According to r²SCAN, the (100) surface of Zr4CoNi in I422 (12.7 Å film) has a mean distance to the nearest neighbour of 2.603 Å, a distance between the film's outermost nuclei of 11.45 Å and a shortest distance between two atoms of 2.439 Å.
At the TM level, a (10-10) slab of Hf<sub>2</sub>Ni<sub>4</sub>ZnIn (film thickness ~7 Å) shows a work function of 4.1 eV.
At the r2SCAN+D3(BJ) level, a two-dimensional structure of La<sub>2</sub>GeI<sub>2</sub> in No. 164 (2L) shows an electron effective mass of 0.31 electron masses.
At the r²SCAN level, Mg<sub>3</sub>PdAu in No. 63 shows a volume of 17 Å³ per atom.
At the r²SCAN level, the (001) surface of FePd2Ni6 in C2/m (10.8 Å film) shows a surface energy of 2.0 J/m².
According to GGA-PBEsol, Ru<sub>2</sub>Cu<sub>7</sub>Al<sub>3</sub> in No. 156 has a bulk modulus of 170 GPa.
According to r²SCAN, the (100) facet of Mg<sub>4</sub>LaIr<sub>2</sub> in No. 136 (8.4 Å thick) has a work function of 3.7 eV.
According to LDA, the neutral V<sub>Se</sub> defect in a sheet of Nb<sub>2</sub>CSSe (periodic cell with 35 atoms) (remark: doubtful) has a work function of 5.4 eV.
At the GGA-PBEsol level, the Sn<sub>Li</sub> defect in α-lithium oxide (1 out of 16) shows a net spin moment of the cell of 0.969 μB and a largest spin moment on one atom of 0.136 μB.
At the GGA-PBEsol level, the neutral V<sub>Zn</sub> defect in HfNbZn<sub>2</sub> in No. 123 (periodic cell with 32 atoms) shows a density of states within about 0.4 eV of the Fermi level of 0.706 states/eV per atom.
At the HSE level, the (110) facet of Pd<sub>2</sub>NiTe<sub>4</sub> in No. 12 (7.6 Å thick) shows a density of states within about 0.2 eV of the Fermi level of 0.359 states/eV per atom.
At the EAM (force field) level, FePd<sub>3</sub>Ni<sub>4</sub> in No. 139 shows a volume of 13 Å³ per atom.
At the GGA-PBEsol level, the Pt<sub>Ir</sub> defect (next to 6 Al, 2 Ir and 3 Ta) in TaIrAl in No. 189 (1 out of 9) shows a density of states within about 0.4 eV of the Fermi level of 0.445 states/eV per atom.
According to PET-OMat-S (machine-learned potential), the Sb<sub>Ge</sub> defect in cristobalite-type germanium dioxide in No. 92 (1 out of 8) has a substitution energy of 2.2 eV.
At the HSE level, the (11-20) surface of Rb4PtAs2 in R-3m (8.7 Å film) shows a work function of 2.4 eV.
According to HSE, the (110) surface of Pt in I4/mmm (11.9 Å film) has a density of states within about 0.2 eV of the Fermi level of 0.908 states/eV per atom.